First-principles data

- amorphous HfO2 with 6.7 OH/nm² after adsorption of 1.7 HF/nm², 1.20 nm² surface cell: r2SCAN+rVV10 (remark: a rebuilt layer, which a real surface needn't reach; one patch of a glass that a learned potential made) mean QTAIM (Bader) atomic charge of added F bonded to 1 Hf -0.77 e, mean F-Hf bond length for added F bonded to 1 Hf 1.991 Å
- AlN(10-10), with one F on each top Al and one H on each top N, after adsorbing 6.5 HF per nm², 0.93 nm² surface cell: r2SCAN+rVV10 (remark: a rebuilt layer, which a real surface needn't reach) mean QTAIM (Bader) atomic charge of added H bonded to 1 N 0.42 e, mean H-N bond length for added H bonded to 1 N 1.021 Å
- (100)-(2×1) Si0.5Ge0.5 with a single H on each dimer atom, after trading 6.5 H per nm² for F, 1.23 nm² surface cell: r2SCAN+rVV10 (remark: a rebuilt layer, which a real surface needn't reach; one random arrangement of the alloy) mean QTAIM (Bader) atomic charge of added F bonded to 1 Si -0.87 e, mean F-Si bond length for added F bonded to 1 Si 1.593 Å
- clean Ir(111) surface after uptake of 5.2 Cl atoms/nm², 0.76 nm² surface cell: r2SCAN+rVV10 average net charge from Bader analysis per added Cl atom in the fcc hollow position, coordinated by 3 Ir -0.38 e, average d(Cl–Ir) (added Cl at fcc site, bound to 3 Ir) 2.514 Å
- originally adsorbate-free Ge(100) with buckled dimer rows in p(2×2) order, with 1.6 Br nm⁻² added by adsorption, 1.28 nm² surface cell: r2SCAN+rVV10 mean QTAIM (Bader) atomic charge of added Br bonded to 1 Ge -0.47 e, mean Br-Ge bond length for added Br bonded to 1 Ge 2.335 Å
- initially bare monoclinic ZrO2(-111), after replacing 0.8 O per nm² by 2 Cl each, 1.33 nm² cell: r2SCAN+rVV10 mean QTAIM (Bader) atomic charge of added Cl bonded to 2 Zr -0.71 e, mean Cl-Zr bond length for added Cl bonded to 2 Zr 2.707 Å
- F-adsorbed monolayer MoS2 at a coverage of 5.7 F nm⁻², 1.40 nm² surface cell: r2SCAN+rVV10 (remark: a rebuilt layer, which a real surface needn't reach; its electronic state is in doubt) mean QTAIM (Bader) atomic charge of added F bonded to 1 Mo -0.58 e, mean F-Mo bond length for added F bonded to 1 Mo 1.855 Å
- clean Al(100) surface after uptake of 18.9 Cl atoms/nm², 1.27 nm² surface cell: r2SCAN+rVV10 (remark: a rebuilt layer, which a real surface needn't reach) mean QTAIM (Bader) atomic charge of added Cl bonded to 1 Al -0.82 e, mean Cl-Al bond length for added Cl bonded to 1 Al 2.111 Å